ScZr7C8 [Fm-3m] by r2SCAN meta-GGA → net spin moment 0.0 μ_B/atom
ordered Ba<sub>0.75</sub>Ca<sub>0.25</sub>F<sub>2</sub> [I4/mmm, No. 139] by r2SCAN meta-GGA → net spin moment 0.0 μ_B/atom
C16 Fe15 In1 O48 [P-1, No. 2] by r²SCAN+U → net spin moment 0.0 μ_B/atom
Nb2 Rh9 Te2 [I4mm, No. 107] by r2SCAN meta-GGA → net spin moment 0.0 μ_B/atom
H2 O8 Si2 Sr5 [P2<sub>1</sub>/c, No. 14] by HSE06 hybrid DFT → net spin moment 0.0 μ_B/atom
Ag1 O8 Ru1 S2 [C2/m, No. 12] by r2SCAN meta-GGA → net spin moment 0.0 μ_B/atom
H2 Li1 O4 V1 [P2<sub>1</sub>, No. 4] by r2SCAN meta-GGA → net spin moment 0.0 μ_B/atom
Al1 Co1 Mn1 Pt1 [P4/nmm, No. 129] by r2SCAN meta-GGA → net spin moment 1.3 μ_B/atom